Calculated properties

Crystal	Space group	System	Method	Remark	Result
amorphous form of Ga₂O₃	-	O atom (bonded to 3 Ga at 1.83 to 2.11 Å), defect-free, melt-quenched sample 1	HSE06 on r²SCAN geometries	such values missed their lab check; a learned potential made the glass	¹⁷O quadrupole coupling C_Q (eQV_zz/h) 5.16 MHz
a-InGaZnO₄ (low density, 5.53 g/cc)	-	Ga atom (bonded to 4 O; 3.36 Å from the defect) at interstitial H (charge +1; as a hydroxyl; nearest metals Zn at 2.4 Å, Zn at 2.5 Å, Zn at 2.7 Å, In at 3.1 Å and Ga at 3.4 Å)	r2SCAN	not checked against measurements; a learned potential made the glass; includes a lasting rearrangement of the glass; without the cell's charged background, about 0.2 eV higher per unit of positive charge; with the core hole its sign may differ	initial-state Ga 1s binding energy relative to the average for gallium in the defect-free film 0.17 eV; initial-state contribution to the Ga 1s binding energy shift, referenced to the same atom with no defect present 0.03 eV
Si(001)-(2×1):Cl	-	neutral N atom on Si's site, 2.36 nm² slab cell	HSE06-D3(BJ)//r²SCAN+rVV10	r2SCAN+rVV10 missed its lab check	segregation energy from the ninth atomic layer to the top atomic layer, with that site's Cl gone to the gas as ½ Cl2 (negative if favourable) 0.24 eV
reaction Cu(hfac)(cod)* → Cu(cod)* + hfac* on Cu(111)	-	cod: 1,5-cyclooctadiene, hfac: hexafluoroacetylacetonate	harmonic transition-state theory on RPBE//rev-vdW-DF2	a lower minimum than the products' lies just after the saddle; no saddle was found on the path	base-10 logarithm of the per-site reverse rate constant in s⁻¹ at 300 °C and unit coverages 3.1
5-atom Mo cluster on bare C54-TiSi2(001)	-	no reaction with the surface	PBEsol	the same calculation in r2SCAN+rVV10 missed its lab check; rests on an intact structure that is metastable against reacting with the surface; the thin slab distorts; the surface is metastable, as it has a lower form	energy of the heaped or upright form less the flat-lying form -0.29 eV
GaAs	F4̄3m, #216	slip by 1/6[112̄] on the (111) plane, glide set, n = 2×10²⁰ cm⁻³	LDA on r²SCAN geometries	not checked against measurements	unstable stacking fault energy γ_usf with relaxation only normal to the slip plane 1364 mJ/m²; generalized stacking fault energy (GSFE) at the end of the slip path, relaxed only normal to the fault plane 51.1 mJ/m²
amorphous In-Ga-Zn oxide (In:Ga:Zn = 3:1:1)	-	O atom (bonded to 2 In and 1 Ga at 1.89 to 2.24 Å), defect-free, quenched sample 1	r2SCAN	such values missed their lab check; a learned potential made the glass	¹⁷O quadrupole coupling C_Q (eQV_zz/h) 3.93 MHz; quadrupolar asymmetry 0.38
gas-phase reaction Al(hfac)I2 → AlI2 + hfac	-	hfac: hexafluoroacetylacetonate	CCSD(T)//PBE0-D3(BJ)	not checked against measurements	reaction enthalpy Δ_rH at T = 298 K 552.1 kJ mol⁻¹
gaseous Nb(NtBu)(NEt2)⁻	-	doublet, anion of: (tert-butylimido)(diethylamido)niobium	ωB97X-D3(BJ)	a ground state's spin is unsure	charge on the Nb atom from Hirshfeld population analysis (HPA) 0.00 e; net charge on the tert-butylimido ligand from Hirshfeld population analysis -0.58 e; stockholder (Hirshfeld) charge of the diethylamido ligand -0.42 e; spin population (Hirshfeld) of the niobium atom 0.99; Hirshfeld spin on the t-butylimido ligand -0.02; diethylamido ligand spin population (Hirshfeld) 0.03
the gas-phase reaction Pt(C5Me5)Me3 → PtMe3 + C5Me5	-	-	a collision-limit estimate on r²SCAN-D4//PBE0-D3(BJ)	not checked against measurements	log₁₀ of the upper-bound high-pressure-limit rate coefficient in s⁻¹ at 200 °C -9.2; log₁₀ of the upper-bound high-pressure-limit rate coefficient in s⁻¹ at 300 °C -3.8; log₁₀ of the upper-bound high-pressure-limit rate coefficient in s⁻¹ at 400 °C -0.1
regular O atom near the interface of amorphous Al2O3 on β-Ga2O3(-201)	-	2.6 Å into the amorphous Al2O3 from interface 2, total charge +1, reaction: O-H → H on another O, sought towards the channel's middle	r²SCAN + transition-state theory with a kT/h prefactor	one path at one site in one model; the products have a lower arrangement; not checked against measurements	common logarithm of the zero-point-corrected back-reaction rate in s⁻¹ at 125 °C 4.3; common logarithm of the zero-point-corrected back-reaction rate in s⁻¹ at 400 °C 8.1
Ir(111) surface with a 1/4 ML (2×2) oxygen overlayer in fcc hollow sites	-	surface Ir atom (bonded to 9 Ir, and to Cl of the adsorbate; 1.2 Å below the adsorbate-free surface's top heavy atom; one of 2 alike) beside intact adsorbed BCl3, adsorbate coverage of 0.98 per nm²	r²SCAN on r²SCAN+rVV10 geometries	partly dissociated, with a bond stretched by over 18%; a bond of the surface opens	Bader effective charge of iridium in the ground state 0.10 e; Bader charge on Ir in the core-hole state, including the charge of the hole -0.07 e; highest minus lowest initial-state Ir 4f7/2 core-level shift (CLS) among like atoms 0.25 eV
hexagonal GaN	-	(Si(Ga)–Fᵢ) defect complex, charge 0, atom: Si with 1 F at 1.79 Å and 4 N at 1.83 to 1.85 Å, part of the defect	PBEsol ΔSCF on r²SCAN geometries	such values missed their lab check; the frozen core may make Si's shifts 10 to 20% too large	ΔE_B(Si 2p) relative to Si_Ga (q = +1) -0.19 eV
clean Si(001)-2×1	-	band of the umbrella of GeH3 bonded to Si (one mode per cell) at the reacting site after the step GeH4(g) → GeH3* + H* (at the two atoms of one dimer (bare Si and bare Si)), 2.4 nm² cell	rev-vdW-DF2	not checked against measurements; the product may have lower forms	IR intensity per cell with the field normal to the surface 90 km/mol
C/Al(111) (fcc) with one C adatom per cell	-	periodic surface cell of 111 Å²	PBEsol + Boltzmann transport	the same calculation in r2SCAN missed its lab check	diffusivity of surface scattering, 1 - p (0 if perfectly specular) 0.660; thickness-normalized surface resistivity contribution, Δρ·t per surface, thick film 5.89 μΩ cm nm; diffuse scattering cross section per defect 18.8 Å²; Δ(ρt)/n_d with n_d in nm⁻² (clean surface as reference) 1.68 μΩ cm nm
bare (1̄11)-oriented monoclinic HfO₂ surface	-	one impact of a neutral 5 eV F atom, incident along the normal, on a line that passes 0.80 Å from O 1.2 Å below the top and 1.59 Å from Hf 1.2 Å below the top, slab at 0 K	r²SCAN molecular dynamics	the total energy wasn't well conserved; one trajectory, not a mean	end-of-run kinetic energy of the non-escaping atoms at t = 252 fs 4.32 eV; rise in the system's potential energy when the run ends at 252 fs -0.26 eV; cumulative energy removed by heat-bath damping at the end of the run (t = 252 fs) 1.09 eV